Formula, Space group, Case, Theory, Remark, Result
α-CaF2, -, point defect Ta(i), HSE06, this charge state isn't settled, "distance from the Ta atom to its nearest neighbour, F (charge -1) 2.13 Å"
ZnTe, No. 216, "He in an interstitial site at the intrinsic (111) stacking fault, net charge 0 e", r²SCAN, not checked against measurements, "segregation energy (on the lowest site in the fault, negative if bound) -0.099 eV"
underdense amorphous InGaZnO4 of density 4.75 g/cm³, -, "O atom (bonded to 1 In, 1 Ga and 1 Zn; 3.39 Å from the defect) at an O vacancy holding one H (charge +1; as H on metal; the missing O was bonded to 2 Ga and 1 Zn; nearest metals Zn at 2.0 Å, Ga at 2.5 Å, Ga at 3.3 Å, In at 3.6 Å and In at 3.7 Å)", r²SCAN, such values missed their lab check; a learned potential made the glass; includes a lasting rearrangement of the glass, quadrupole coupling C_Q of ¹⁷O 5.73 MHz; field-gradient asymmetry η 0.42
La on Hf's site in a stack of monoclinic HfO2(010) between TiN(001) electrodes, -, "10.6 Å from the electrode's outer plane at interface 1, in the monoclinic HfO2, at a site bonded to 7 O, 9.4×10¹³ per cm²", HSE06, one site in one model, "charge state at the electrode's Fermi level -1 e; number of Bader electrons that the electrode gains from the defect -0.46; length of the La atom's shortest bond, to O 2.21 Å; Bader charge of the La atom 2.18 e"
one Rh atom on free-standing monolayer 1H-MoS2 with O in place of both S atoms of one column, -, -, r2SCAN+rVV10, not checked against measurements, barrier to pass through the sheet from where it lands 3.28 eV
alpha-quartz SiO2, -, "point defect N(i), total magnetic moment 0 μB for q = -1 and 1 μB for q = -2, metastable configuration at q = -1", HISS, one charge is never the lowest (negative U); this method missed its lab check, transition level above valence band (-1/-2) 7.07 eV; transition level below conduction band (-1/-2) 1.91 eV
wurtzite GaN, P63mc, "Cr on Ga's site, charge +1, 2 unpaired electrons, no free-carrier scattering, 1e20 defects/cm³, averaged over directions", r2SCAN + T-matrix and Boltzmann transport, this method missed its lab check on dopants that give free carriers; the defect's scattering is probably a little low; leaves out scattering by the defect's spin or reorientation; the change in the bonds probably reaches beyond the atoms calculated, lattice thermal conductivity at 300 K (with only the defect's force-constant change) 202 W/(m K)
GaSb, -, point defect Ti(Ga), G0W0 from r2SCAN + r2SCAN+rVV10 relaxation energies, "an unsure finite-size correction; spin-orbit coupling matters here, and is left out; less sure for a partly filled d or f shell; not converged with the cell's size; not checked against measurements", transition level above valence band (+1/0) 0.38 eV
PbNbS2, No. 194, after r2SCAN structural relaxation, PBEsol + Boltzmann transport with a constant mean free path, the same calculation in r2SCAN missed its lab check; so anisotropic that a polycrystal's value can lie far from the mean, ordinary weak-field Hall coefficient at 295 K (negative if electron-like) (field along a) 11.5 ×10⁻¹⁰ m³/C; ordinary weak-field Hall coefficient at 295 K (negative if electron-like) (field along c) 7.05 ×10⁻¹⁰ m³/C; ordinary weak-field Hall coefficient at 295 K (negative if electron-like) (averaged over directions) 10.0 ×10⁻¹⁰ m³/C
MgO, -, "point defect Pb(Mg), charge-neutral", PBEsol (partly with r2SCAN force constants) + T-matrix, not checked against measurements, resonant phonon-scattering frequency 2.8 THz
a-HfO2/a-SiO2 between TiN(001) electrodes with 1.7 extra O atoms per nm², -, O atom (bonded to 3 Hf at 2.06 to 2.15 Å; 3.6 Å from the defect's centre; 4.5 Å into the amorphous HfO2 from the electrode's outer plane) at Ti on Hf's site (2.1 Å into the amorphous HfO2 from the electrode's outer plane) in a stack, LAK ΔSCF on r2SCAN geometries, atoms' shifts narrowly missed their lab check; one small model of the interface; includes a wider rearrangement of the stack; the oxide's binding energies are probably too high, "core-level O 1s binding energy (from the Fermi level, calibrated to one measured line) 531.22 eV"
MoCl5 on Si/Mo(110) at an Si precoverage of 10.7 atoms/nm², -, lateral cell area: 1.12 nm², RPBE//rev-vdW-DF2, the same calculation in rev-vdW-DF2 missed its lab check on clean surfaces; an adsorbed state may be short-lived; it may split as it lands, adsorption energy (negative if bound) -1.26 eV; change in adsorption energy from the clean surface (positive if weaker) 2.83 eV
amorphous SiOCN containing 11 atomic percent hydrogen (modeled as Si40O40N18C10H14), -, "reaction Si-O + HF → Si-F + H-O of one molecule with one Si-O bond, one bond selected for low ETS, r = 1.63 Å, CN(attacked Si) = 4 O, CN(leaving O) = 2 Si, θ(Si–O–Si) = 144°", r2SCAN on r2SCAN+rVV10 geometries, "barely checked against measurements; the glass is a bond-switching model; probably about 0.2 eV too low, to judge by coupled cluster on molecules", transition-state energy (relative to the free gas and the empty glass) 0.34 eV; activation barrier (from the molecule's lowest state beside the bond) 0.79 eV
4H-SiC, No. 186, "V(Si)–V(Si), both defects at cubic (k) sites of the Si sublattice, net magnetic moment 2 μB when the charge is 0 and 3 μB when it is -1", HSE06, the same atoms are lower as another defect; the spin is unsure; may be a broken-symmetry spin state, mass-weighted displacement ΔQ between the charge states (0/-1) 0.87 amu^½ Å; largest displacement of an atom between the charge states (0/-1) 0.10 Å
amorphous InGaZnO_x (In/Ga/Zn molar ratio 2/1/1), -, "O atom (bonded to 2 In and 1 Zn; 3.80 Å from the defect) at an O vacancy (charge +2; the missing O was bonded to 2 In and 2 Zn; nearest metals Zn at 1.8 Å, Zn at 2.1 Å, In at 2.3 Å, In at 2.7 Å and Ga at 3.3 Å)", HSE06 on r2SCAN geometries, "such values missed their lab check; a learned potential made the glass; includes a lasting rearrangement of the glass; the sign means little, as η is near 1", quadrupole coupling C_Q of ¹⁷O -1.77 MHz
clean ruthenium (0001) surface, -, "reaction [C4H9S]* + Ru(dmbd)(CO)3 → [C4H9S]Ru(dmbd)(CO)2* + CO (Ru(dmbd)(CO)3 = tricarbonyl(2,3-dimethylbutadiene)ruthenium) at a full inhibitor layer of butanethiol (bound by BuSH → C4H9S* + ½ H2; 5.7 per nm²), slab cell with a surface area of 1.57 nm²", rev-vdW-DF2//r2SCAN+rVV10, "not checked against measurements; from a constrained structure, not a true saddle", transition-state energy (relative to the separated reactants) 6.34 eV; activation barrier (from the adsorbed state) 6.73 eV
first transition state in the aqueous cleavage of the Si-C bond of SiF3-CH3 (a cluster model of a low-k organosilicate) by OH⁻, -, "no further explicit waters, etchant at 1 mol/L, associative path; at this point: Si-O forms", ωB97M-V/SMD//B3LYP-D4, -, Si-C Wiberg bond order (bond to the leaving group) 0.84; intrinsic atomic orbital charge on the central Si 2.01 e; intrinsic atomic orbital charge on the leaving C -0.96 e; Si-O Wiberg bond order (forming bond) 0.08
amorphous Ga2O3 (a-Ga2O3), -, "O atom (bonded to 3 Ga; 3.88 Å from the defect) at interstitial H (charge +1; as a hydroxyl; nearest metals Ga at 2.4 Å, Ga at 2.5 Å, Ga at 2.6 Å, Ga at 2.7 Å and Ga at 3.2 Å)", HSE06 on r2SCAN geometries, such values missed their lab check; a learned potential made the glass, quadrupole coupling C_Q of ¹⁷O 5.93 MHz
SiPh(OMe)3 adsorbed on amorphous HfO2 with 6.7 OH per nm², -, "intact molecule, surface coverage 0.42 nm^-2", ωB97M-V//r2SCAN+rVV10, "not checked against measurements; one small patch, and a learned potential made the glass", adsorption energy (negative if bound) -1.72 eV
wurtzite-type AlN with charge-balanced vacancy concentrations of 2.08% on the cation sublattice and 2.08% on the N sublattice, -, "relaxed lattice, Al47N47 simulation cell", r2SCAN+rVV10, -, effective coordination number of Al 3.9; mean bond length of Al 1.885 Å; effective coordination number of N 3.9; mean bond length of N 1.885 Å
Ta at the Σ5 (310)[001] symmetric tilt grain boundary in fcc Cu, -, one solute atom per 0.81 nm², r²SCAN, only its sign was checked against measurements, Rice-Wang change in the work of separation per solute atom (negative if embrittling) (solute left where the cleavage finds it) 1.85 eV; change in the work of separation per area (solute left where the cleavage finds it) 0.37 J/m²
"dissociative attachment of a free electron to InCl(OH)2 (gas phase, products In(OH)2⁻ and Cl)", -, -, PBE0-D3(BJ)//ωB97X-D3(BJ), not checked against measurements, thermochemical threshold energy at 0 K 1.42 eV
TS of the oxidative addition PtCl2(CO)2(g) + CH4(g) → PtH(CH3)Cl2(CO)2(g), -, singlet reaction channel, ωB97X-D3(BJ), -, magnitude of the imaginary frequency 917 cm-1; total Hirshfeld charge on the first reactant's atoms -0.08 e
"loss of one H atom from adsorbed N2H4 to the Ir(211) surface, leaving NH2NH* and H*", -, -, rev-vdW-DF2, -, N-H distance in the transition state (breaking bond) 1.50 Å; magnitude of the transition state's imaginary frequency (rigid slab) 1016 cm-1; net Bader charge on the adsorbate in the transition state 0.06 e; zero-point correction to the forward barrier -0.22 eV
RuCp2 adsorbed on bare monoclinic WO3(001), -, "intact molecule, surface coverage 0.92 nm^-2", r2SCAN+rVV10, "not checked against measurements; the gap nearly closes, so it's sensitive to the cell and method", adsorption energy (negative if bound) -0.88 eV
Ca adatom on suspended graphene containing a divacancy (DV), -, activated state for permeation through the membrane, r2SCAN+rVV10, -, distance from the sheet's mid-plane 0.00 Å; Bader charge of Ca 1.35 e; Hirshfeld moment of Ca 0.00 μB; net spin moment 0 μB; shortest Ca-C distance 2.17 Å; deformation energy of the sheet 4.04 eV
amorphous In-Zn oxide (In:Zn = 1:3), -, "O atom (bonded to 1 In and 3 Zn at 1.96 to 2.34 Å), defect-free, quenched sample 4", r2SCAN with semicore states, such values missed their lab check; a learned potential made the glass, quadrupole coupling C_Q of ¹⁷O 3.04 MHz
a-InZnO (In:Zn = 1:1), -, "O atom (bonded to 1 In and 3 Zn; 3.00 Å from the defect) at an O vacancy (charge 0; the missing O was bonded to 1 In and 3 Zn; nearest metals Zn at 1.5 Å, Zn at 1.7 Å, Zn at 1.7 Å, Zn at 2.7 Å and In at 3.0 Å)", LAK on r2SCAN geometries, such values missed their lab check; a learned potential made the glass; it may ionize in a larger cell; includes a lasting rearrangement of the glass, quadrupole coupling C_Q of ¹⁷O 2.23 MHz
thin melt-quenched Ta cap on face-centered cubic Ir(111), -, "26×10¹⁸ atoms/m² layer, arithmetic mean of 2 samples, lateral supercell area 102 Å²", PBEsol + spin-orbit coupling + Boltzmann transport, "the same calculation in r2SCAN missed its lab check; a learned potential made the layer; so thin a layer can crystallize, which makes the result depend on the cell", "diffuseness 1 - p of electron scattering (share of drift momentum lost, 0 if specular) 0.746; added resistivity times thickness per surface of a thick film 4.65 μΩ cm nm"
bare TiN(100), -, "reaction MoOF4 → MoF4* + O*, 1.16 nm² cell", r2SCAN+rVV10, -, Mo-O distance at the transition state (a bond that the reaction breaks) 2.55 Å; lower bound on the transition state's imaginary frequency 117 cm-1
β-Si3N4(0001) surface with 6.0 NH2 and 6.0 NH groups per nm², -, "Si atom (bonded to 3 Cl and Si) of intact adsorbed Si2Cl6, surface coverage 0.67 nm⁻²", HSE06 ΔSCF on r2SCAN+rVV10 geometries, not checked against measurements, core-level Si 2p3/2 binding-energy shift (relative to Si bonded to 3 Cl and Si in gaseous Si2Cl6) -2.53 eV
[SiO(C2H2O3)(OH)2]²⁻(aq), -, "tetrahedral, singlet, ligand bound by 1 alcohol O; ligand, in any protonation state: glycolate", B3LYP-D4/C-PCM with no outer waters, -, highest harmonic wavenumber 3822 cm-1